Calculated properties

[r2SCAN meta-GGA] TiMo2RuN2 (space group Imm2): ρ(300 K) = 78.6 μΩ·cm
[r2SCAN meta-GGA] ZrTaMoSi6 (space group P2): ρ(300 K) = 34.3 μΩ·cm
[r2SCAN meta-GGA] Hf4AlC2Te (space group P-6m2): ρ(300 K) = 21.3 μΩ·cm
[r2SCAN meta-GGA] Mg2ZrCu (space group I4/mmm): ρ(300 K) = 36.6 μΩ·cm
[DFT (PBEsol)] TaV2Mo5 (space group I4/mmm): ρ(300 K) = 4.9 μΩ·cm
[DFT (PBEsol)] Y2CuAl3 (space group P3m1): ρ(300 K) = 40.3 μΩ·cm
[DFT (PBEsol)] W2GeSi3 (space group P4/nmm): ρ(300 K) = 14.5 μΩ·cm
[DFT (PBEsol)] SrRuZn (space group P-6m2): ρ(300 K) = 23.3 μΩ·cm
[DFT (PBEsol)] Hf2ZrTiN2 (space group Amm2): ρ(300 K) = 27.0 μΩ·cm
[r2SCAN meta-GGA] Ir5Ru (space group P4/mmm): ρ(300 K) = 6.3 μΩ·cm
[r2SCAN meta-GGA] ZrRhPdCu (space group Pmmm): ρ(300 K) = 15.5 μΩ·cm
[DFT (PBEsol)] LaCuNiGe2 (space group I-4m2), using the LaCuAuGe2 cell parameters: ρ(300 K) = 24.9 μΩ·cm
[r2SCAN meta-GGA] MgTiAgIn (space group P4mm): ρ(300 K) = 24.6 μΩ·cm
[r2SCAN meta-GGA] WRuSi2 (space group P-6m2): ρ(300 K) = 24.9 μΩ·cm
[r2SCAN meta-GGA] Zr3Nb3Ir2 (space group R32): ρ(300 K) = 37.8 μΩ·cm
[r2SCAN meta-GGA] MgTaPt2 (space group P4/mmm): ρ(300 K) = 9.6 μΩ·cm